First-principles data

Measurements on Mo (Im-3m) find a cohesive energy of 658 kJ/mol (atomisation enthalpy). DFT (PBEsol) predicts that Mo in Im-3m has an atomization energy per atom of 7.12 eV atom⁻¹.

Experimentally, V (Im-3m) has a cohesive energy of 514.2 kJ/mol, or 5.329 eV per atom. RPBE gives V in Im-3m an atomization energy per atom of 4.83 eV atom⁻¹.

When Ni (Fm-3m) is measured, the cohesive energy is 4.435 eV per atom. RPBE predicts that Ni in Fm-3m has an atomization energy per atom of 4.13 eV atom⁻¹.

When Ta (Im-3m) is measured, the cohesive energy is 8.1 eV per atom (bcc). r²SCAN+rVV10 gives Ta in Im-3m an atomization energy per atom of 8.30 eV atom⁻¹.